Calculated properties

When BCl3 on Co(0001) is calculated with rev-vdW-DF2 (remark: this method missed its lab check on binding energies), the adsorption free energy in the harmonic approximation at 200 °C and 10 Pa is -0.10 eV, the adsorption free energy in the harmonic approximation at 300 °C and 10 Pa is 0.14 eV and the adsorption free energy in the harmonic approximation at 400 °C and 10 Pa is 0.38 eV.
We ran RPBE//rev-vdW-DF2 on Al(CH3)F2 adsorbed on Mo(321) (remark: the same calculation in rev-vdW-DF2 missed its lab check on binding energies) and found that its adsorption free energy in the harmonic approximation at 200 °C and 10 Pa is -0.25 eV, its adsorption free energy in the harmonic approximation at 300 °C and 10 Pa is 0.01 eV and its adsorption free energy in the harmonic approximation at 400 °C and 10 Pa is 0.28 eV.
We ran rev-vdW-DF2 on cod adsorbed on Si-terminated PtSi(011) (axes b < a < c) (cod: 1,5-cyclooctadiene) (remark: this method missed its lab check on binding energies) and found that its adsorption free energy in the harmonic approximation at 200 °C and 10 Pa is -0.53 eV, its adsorption free energy in the harmonic approximation at 300 °C and 10 Pa is -0.25 eV and its adsorption free energy in the harmonic approximation at 400 °C and 10 Pa is 0.04 eV.
When WOI3 on Si-terminated tetragonal WSi2(112) is calculated with optB88-vdW//rev-vdW-DF2 (remark: the same calculation in rev-vdW-DF2 missed its lab check on binding energies; the surface itself rearranges; some starts fell apart, so it may be short-lived), the adsorption free energy in the harmonic approximation at 200 °C and 10 Pa is -2.08 eV, the adsorption free energy in the harmonic approximation at 300 °C and 10 Pa is -1.77 eV and the adsorption free energy in the harmonic approximation at 400 °C and 10 Pa is -1.45 eV.
We ran rev-vdW-DF2 on CH3C(CH2)CH3 on Rh(111) (remark: this method missed its lab check on binding energies) and found that its adsorption free energy in the harmonic approximation at 200 °C and 10 Pa is -0.04 eV, its adsorption free energy in the harmonic approximation at 300 °C and 10 Pa is 0.22 eV and its adsorption free energy in the harmonic approximation at 400 °C and 10 Pa is 0.48 eV.
When MoF6* on the Mo/N-terminated β-Mo2N(001) surface is calculated with optB88-vdW//rev-vdW-DF2 (remark: the same calculation in rev-vdW-DF2 missed its lab check on binding energies), the adsorption free energy in the harmonic approximation at 200 °C and 10 Pa is -2.79 eV, the adsorption free energy in the harmonic approximation at 300 °C and 10 Pa is -2.53 eV and the adsorption free energy in the harmonic approximation at 400 °C and 10 Pa is -2.28 eV.
We ran rev-vdW-DF2 on (111)-oriented Al3Sc with Al(N(CH3)2)2I adsorbed on its Al/Sc-terminated surface (remark: this method missed its lab check on binding energies; some starts fell apart, so it may be short-lived) and found that its adsorption free energy in the harmonic approximation at 200 °C and 10 Pa is -0.62 eV, its adsorption free energy in the harmonic approximation at 300 °C and 10 Pa is -0.29 eV and its adsorption free energy in the harmonic approximation at 400 °C and 10 Pa is 0.02 eV.
When atomic F adsorbed on Ru/Si-terminated CsCl-type RuSi(110) is calculated with optB88-vdW//rev-vdW-DF2 (remark: the same calculation in rev-vdW-DF2 missed its lab check on binding energies), the adsorption free energy in the harmonic approximation at 200 °C and 10 Pa is -3.79 eV, the adsorption free energy in the harmonic approximation at 300 °C and 10 Pa is -3.58 eV and the adsorption free energy in the harmonic approximation at 400 °C and 10 Pa is -3.38 eV.
We ran r2SCAN+rVV10//rev-vdW-DF2 on SiH4/CoSi(100) with mixed Co/Si termination (remark: the same calculation in rev-vdW-DF2 missed its lab check on binding energies; the slab's lower magnetic state isn't used) and found that its adsorption free energy in the harmonic approximation at 200 °C and 10 Pa is -0.19 eV, its adsorption free energy in the harmonic approximation at 300 °C and 10 Pa is 0.04 eV and its adsorption free energy in the harmonic approximation at 400 °C and 10 Pa is 0.27 eV.
We ran rev-vdW-DF2 on SiCl3CH3 adspecies on the Si termination of TaSi2(10-12) (remark: this method missed its lab check on binding energies) and found that its adsorption free energy in the harmonic approximation at 200 °C and 10 Pa is 0.78 eV, its adsorption free energy in the harmonic approximation at 300 °C and 10 Pa is 1.02 eV and its adsorption free energy in the harmonic approximation at 400 °C and 10 Pa is 1.25 eV.
When (CH3)3CNH2 on Si-terminated tetragonal MoSi2(112) is calculated with optB88-vdW//rev-vdW-DF2 (remark: the same calculation in rev-vdW-DF2 missed its lab check on binding energies), the adsorption free energy in the harmonic approximation at 200 °C and 10 Pa is -0.07 eV, the adsorption free energy in the harmonic approximation at 300 °C and 10 Pa is 0.19 eV and the adsorption free energy in the harmonic approximation at 400 °C and 10 Pa is 0.45 eV.
We ran optB88-vdW//rev-vdW-DF2 on SiF2 adspecies on the Si termination of NbSi2(10-12) (remark: the same calculation in rev-vdW-DF2 missed its lab check on binding energies) and found that its adsorption free energy in the harmonic approximation at 200 °C and 10 Pa is -0.51 eV, its adsorption free energy in the harmonic approximation at 300 °C and 10 Pa is -0.26 eV and its adsorption free energy in the harmonic approximation at 400 °C and 10 Pa is -0.02 eV.